{"formula": "gaseous AlHI2", "case": "10 Pa in 100 Pa of N2", "xc": "unimolecular rate theory on CCSD(T)//PBE0-D3(BJ)", "remark": "the same calculation in ωB97M-V missed its lab check on main-group rates", "log10(k_tot/s⁻¹) for one-step unimolecular decomposition at 100 °C": -21.6, "log10(k_tot/s⁻¹) for one-step unimolecular decomposition at 200 °C": -14.7, "log10(k_tot/s⁻¹) for one-step unimolecular decomposition at 300 °C": -10.2, "log10(k_tot/s⁻¹) for one-step unimolecular decomposition at 400 °C": -7.1, "decomposition temperature at a total one-step unimolecular rate of 0.01 s⁻¹ [°C]": 680}
{"formula": "gaseous SiH3F", "case": "10 Pa in 100 Pa N2", "xc": "unimolecular rate theory on r²SCAN-D4//PBE0-D3(BJ)", "remark": "the same calculation in ωB97M-V missed its lab check on main-group rates", "log10(k_tot/s⁻¹) for one-step unimolecular decomposition at 100 °C": -23.4, "log10(k_tot/s⁻¹) for one-step unimolecular decomposition at 200 °C": -15.8, "log10(k_tot/s⁻¹) for one-step unimolecular decomposition at 300 °C": -10.9, "log10(k_tot/s⁻¹) for one-step unimolecular decomposition at 400 °C": -7.6, "decomposition temperature at a total one-step unimolecular rate of 0.01 s⁻¹ [°C]": 680}
{"formula": "gaseous Zn(C2H5)Cl", "case": "10 Pa in 100 Pa N2", "xc": "unimolecular rate theory on ωB97M-V//PBE0-D3(BJ)", "remark": "this method missed its lab check on main-group rates", "log10(k_tot/s⁻¹) for one-step unimolecular decomposition at 100 °C": -18.0, "log10(k_tot/s⁻¹) for one-step unimolecular decomposition at 200 °C": -11.4, "log10(k_tot/s⁻¹) for one-step unimolecular decomposition at 300 °C": -7.1, "log10(k_tot/s⁻¹) for one-step unimolecular decomposition at 400 °C": -4.0, "decomposition temperature at a total one-step unimolecular rate of 0.01 s⁻¹ [°C]": 485}
{"formula": "gaseous SiH4", "case": "10 Pa in 100 Pa N2", "xc": "unimolecular rate theory on PBE0-D3(BJ)", "remark": "the same calculation in ωB97M-V missed its lab check on main-group rates", "log10(k_tot/s⁻¹) for one-step unimolecular decomposition at 100 °C": -22.0, "log10(k_tot/s⁻¹) for one-step unimolecular decomposition at 200 °C": -14.8, "log10(k_tot/s⁻¹) for one-step unimolecular decomposition at 300 °C": -10.2, "log10(k_tot/s⁻¹) for one-step unimolecular decomposition at 400 °C": -6.9, "decomposition temperature at a total one-step unimolecular rate of 0.01 s⁻¹ [°C]": 655}
{"formula": "gaseous Al(N(CH3)2)(CH3)2", "case": "10 Pa in 100 Pa N2", "xc": "unimolecular rate theory on ωB97M(2)//PBE0-D3(BJ)", "remark": "the same calculation in ωB97M-V missed its lab check on main-group rates", "log10(k_tot/s⁻¹) for one-step unimolecular decomposition at 100 °C": -10.6, "log10(k_tot/s⁻¹) for one-step unimolecular decomposition at 200 °C": -5.5, "log10(k_tot/s⁻¹) for one-step unimolecular decomposition at 300 °C": -2.2, "log10(k_tot/s⁻¹) for one-step unimolecular decomposition at 400 °C": 0.2, "decomposition temperature at a total one-step unimolecular rate of 0.01 s⁻¹ [°C]": 305}
{"formula": "gaseous AlH(CH3)Cl", "case": "10 Pa in 100 Pa of N2", "xc": "unimolecular rate theory on ωB97M-V//PBE0-D3(BJ)", "remark": "this method missed its lab check on main-group rates", "log10(k_tot/s⁻¹) for one-step unimolecular decomposition at 100 °C": -28.8, "log10(k_tot/s⁻¹) for one-step unimolecular decomposition at 200 °C": -19.9, "log10(k_tot/s⁻¹) for one-step unimolecular decomposition at 300 °C": -14.1, "log10(k_tot/s⁻¹) for one-step unimolecular decomposition at 400 °C": -9.9, "decomposition temperature at a total one-step unimolecular rate of 0.01 s⁻¹ [°C]": 730}
{"formula": "gaseous SiH2Cl2", "case": "10 Pa in 100 Pa N2", "xc": "unimolecular rate theory on r²SCAN-D4//PBE0-D3(BJ)", "remark": "the same calculation in ωB97M-V missed its lab check on main-group rates", "log10(k_tot/s⁻¹) for one-step unimolecular decomposition at 100 °C": -26.6, "log10(k_tot/s⁻¹) for one-step unimolecular decomposition at 200 °C": -18.2, "log10(k_tot/s⁻¹) for one-step unimolecular decomposition at 300 °C": -12.7, "log10(k_tot/s⁻¹) for one-step unimolecular decomposition at 400 °C": -8.9, "decomposition temperature at a total one-step unimolecular rate of 0.01 s⁻¹ [°C]": 730}
{"formula": "gaseous SiH3OCH3", "case": "10 Pa in 100 Pa N2", "xc": "unimolecular rate theory on CCSD(T)//PBE0-D3(BJ)", "remark": "the same calculation in ωB97M-V missed its lab check on main-group rates", "log10(k_tot/s⁻¹) for one-step unimolecular decomposition at 100 °C": -24.3, "log10(k_tot/s⁻¹) for one-step unimolecular decomposition at 200 °C": -16.3, "log10(k_tot/s⁻¹) for one-step unimolecular decomposition at 300 °C": -11.0, "log10(k_tot/s⁻¹) for one-step unimolecular decomposition at 400 °C": -7.4, "decomposition temperature at a total one-step unimolecular rate of 0.01 s⁻¹ [°C]": 625}
{"formula": "gaseous Al(CH3CH(CH2)CH3)I2", "case": "10 Pa in 100 Pa N2", "xc": "unimolecular rate theory on CCSD(T)//PBE0-D3(BJ)", "remark": "the same calculation in ωB97M-V missed its lab check on main-group rates", "log10(k_tot/s⁻¹) for one-step unimolecular decomposition at 100 °C": -4.2, "log10(k_tot/s⁻¹) for one-step unimolecular decomposition at 200 °C": -0.7, "log10(k_tot/s⁻¹) for one-step unimolecular decomposition at 300 °C": 1.6, "log10(k_tot/s⁻¹) for one-step unimolecular decomposition at 400 °C": 3.3, "decomposition temperature at a total one-step unimolecular rate of 0.01 s⁻¹ [°C]": 155}
{"formula": "gaseous Al(dmap)(CH3)2", "case": "10 Pa in 100 Pa of N2, dmap: 1-dimethylamino-2-propoxide", "xc": "unimolecular rate theory on ωB97M-V//PBE0-D3(BJ)", "remark": "this method missed its lab check on main-group rates", "log10(k_tot/s⁻¹) for one-step unimolecular decomposition at 100 °C": -21.8, "log10(k_tot/s⁻¹) for one-step unimolecular decomposition at 200 °C": -14.4, "log10(k_tot/s⁻¹) for one-step unimolecular decomposition at 300 °C": -9.6, "log10(k_tot/s⁻¹) for one-step unimolecular decomposition at 400 °C": -5.7, "decomposition temperature at a total one-step unimolecular rate of 0.01 s⁻¹ [°C]": 520}